Formula & System & Method & Remark & ¹⁷O quadrupolar coupling constant C_Q [MHz] \\
\hline
InGaZnO$_{4}$ (amorphous) & O atom (bonded to 1 In, 1 Ga and 1 Zn; 3.07 Å from the defect) at an O vacancy holding one H (charge -1; as H on metal; the missing O was bonded to 1 In and 3 Zn; nearest metals In at 1.4 Å, Zn at 2.2 Å, Zn at 2.4 Å, Zn at 3.0 Å and In at 3.2 Å) & HSE06 on r²SCAN geometries & such values missed their lab check; a learned potential made the glass; metals trap two of the electrons, and in HSE06 such forms are almost never as stable as charge +1; includes a lasting rearrangement of the glass & 6.18 \\